[DFT (r2SCAN)] ordered Ba0.5Sr0.5Sn2O3 [Amm2, orthorhombic]: electron effective mass = 0.21 m_e
[DFT (r2SCAN)] Al2Ge2O7 [P21/c, monoclinic]: electron effective mass = 0.39 m_e
[SCAN+rVV10] SrAu2SiSe4 [I222, orthorhombic]: electron effective mass = 0.26 m_e
[WC] Ag2AlGaSSe3 [P1]: electron effective mass = 0.13 m_e
[DFT (r2SCAN)] CaAu2SiS4 [I222, orthorhombic]: electron effective mass = 0.29 m_e
[DFT (r2SCAN)] MgCdS2 [Cm]: electron effective mass = 0.23 m_e
[DFT-PBEsol] BaSrMgAs2 [Cmc21]: electron effective mass = 0.32 m_e
[DFT-PBEsol] Rb2CdSnTe4 [I-42m, tetragonal]: electron effective mass = 0.30 m_e
[DFT (r2SCAN)] BaSn5Te6 [C2/m] (remark: doubtful): electron effective mass = 0.14 m_e
[hybrid DFT (HSE06)] Rb2Ga2As2O [C2/m]: electron effective mass = 0.27 m_e
[hybrid DFT (HSE06)] Li2Ba2SbBi [P-6m2, hexagonal]: electron effective mass = 0.35 m_e
[HSEsol] Ta2Ir2AlSb [I-42d, tetragonal] (remark: doubtful): electron effective mass = 0.30 m_e
[DFT (r2SCAN)] WO2Cl2 [Cc]: electron effective mass = 0.76 m_e
[DFT (r2SCAN)] SrAgBiSe3 [P21/m]: electron effective mass = 0.28 m_e
[MS-PBEl] K4Pt2Te3Se [Cm] (remark: doubtful): electron effective mass = 0.43 m_e
[r2SCAN+D3(BJ)] LiZnCl3 [Cmc21, orthorhombic], nanosheet, 2 layers: electron effective mass = 0.46 m_e